First-principles data

At the r2SCAN level, Bi_{Se} in MgZn₇Se₈ (F4̄3m) (ordered-alloy host, Wyckoff position 16e, coordinated by 4 Zn atoms (mean bond length 2.47 Å)) (remark: this charge state isn't settled) shows a nearest-neighbour Bi–Zn distance, charge state +2 of 2.90 Å and a Bi off-site displacement, q = +2 of 0.03 Å.